[transition-state theory on ωB97M-V//r2SCAN+rVV10] methylated a-SiO₂ slab modeling SiOCH, bearing 2.8 Si-CH₃ groups and 1.4 OH groups per nm², reaction O-H* + RuCpEt(CO)2 → O-RuEt(CO)2* + CpH (RuCpEt(CO)2 = dicarbonyl(cyclopentadienyl)(ethyl)ruthenium), 1.45 nm² surface unit cell, gas-phase pressure of 10 Pa (remark: not checked against measurements; one patch of a glass that a learned potential made; the slab may have a lower form): Arrhenius activation energy of desorption of the gaseous product (250 °C) = 1.00 eV, log10 of the rate constant of desorption of the gaseous product in s⁻¹ (250 °C) = 7.9
[transition-state theory on HSE06-D3(BJ)//r2SCAN+rVV10] amorphous Al₂O₃ with 7.2 OH/nm², reaction OH* + PhPO3H2 → C6H6O3P* + H2O (PhPO3H2 = phenylphosphonic acid), 1.11 nm² surface unit cell, gas-phase pressure of 10 Pa (remark: not checked against measurements; one patch of a glass that a learned potential made; the slab has a lower form; with estimated vibrations): Arrhenius activation energy of desorption of the gaseous product (250 °C) = 0.88 eV, log10 of the rate constant of desorption of the gaseous product in s⁻¹ (250 °C) = 7.9
[transition-state theory on rev-vdW-DF2//r2SCAN+rVV10] amorphous TiO₂ with 4.1 OH/nm², reaction Ru(dmbd)(CO)3 → Ru(dmbd)(CO)2* + CO (Ru(dmbd)(CO)3 = tricarbonyl(2,3-dimethylbutadiene)ruthenium), 1.46 nm² surface unit cell, gas-phase pressure of 10 Pa (remark: not checked against measurements; one patch of a glass that a learned potential made; with estimated vibrations): Arrhenius activation energy of desorption of the gaseous product (250 °C) = 0.21 eV, log10 of the rate constant of desorption of the gaseous product in s⁻¹ (250 °C) = 11.4
[transition-state theory on HSE06-D3(BJ)//r2SCAN+rVV10] amorphous Si₃N₄ slab with NH₂ and NH densities of 4.3 and 4.3 nm⁻² bearing the N-MoF₅* species left when MoF₆ reacts with N-H* and gives off HF, reaction MoF5* + H2 → MoHF4* + HF, 1.16 nm² surface unit cell, gas-phase pressure of 10 Pa (remark: not checked against measurements; its edge-sharing tetrahedra may be unusually reactive; one patch of a glass that a learned potential made; the precursor's own reaction is doubtful; the slab has a lower form): Arrhenius activation energy of desorption of the gaseous product (250 °C) = 0.58 eV, log10 of the rate constant of desorption of the gaseous product in s⁻¹ (250 °C) = 10.1
[transition-state theory on optB88-vdW//r2SCAN+rVV10] amorphous HfO₂ with 6.7 OH/nm², reaction [C4H4N]* + HfCl4 → Cl* + [C4H4N]HfCl3 at a full inhibitor layer of pyrrole (bound by pyrrole + OH* → C4H4N* + H2O; 3.3 per nm²), less one molecule per cell,, 1.19 nm² surface unit cell, gas-phase pressure of 10 Pa (remark: not checked against measurements; in the adsorbed product the ligand only bridges to the surface; one patch of a glass that a learned potential made; the separated products may be too high; with estimated vibrations): Arrhenius activation energy of desorption of the gaseous product (250 °C) = 1.05 eV, log10 of the rate constant of desorption of the gaseous product in s⁻¹ (250 °C) = 8.4
[transition-state theory on rev-vdW-DF2//r2SCAN+rVV10] amorphous Ta2O5 with 4.7 OH per nm², reaction O-H* + RuCpEt(CO)2 → O-Ru(C5H5)(CO)2* + C2H6 (RuCpEt(CO)2 = dicarbonyl(cyclopentadienyl)(ethyl)ruthenium), 1.27 nm² cell, gas at 10 Pa (remark: not checked against measurements; one patch of a glass that a learned potential made; the slab has a lower form): Arrhenius activation energy of desorption of the gaseous product (250 °C) = 0.10 eV, log10 of the rate constant of desorption of the gaseous product in s⁻¹ (250 °C) = 13.0